Computed values

Within hybrid DFT (HSE06), neutral Sn on the Pb site (Sn_Pb) (site 1 of 2) in orthorhombic SnPb3S4 (space group Pmn21, no. 31) (32-atom cell) is found to have a calculated widest gap near the Fermi level of 1.229 eV and a calculated gap between filled and empty levels of 1.229 eV.